{"compound": "Ta3InC", "space_group": "Pm-3m", "method": "DFT (LDA)", "bulk modulus [GPa]": 224}